Computed values

- F in fcc Rh at the Σ = 11 symmetric tilt boundary, GB plane (113), rotation axis [1-10], most stable site, one solute atom per 0.84 nm²: r2SCAN shortest F-Rh distance from the solute 2.10 Å, Bader charge of the F solute -0.68 e, Voronoi volume of the F solute 14.4 Å³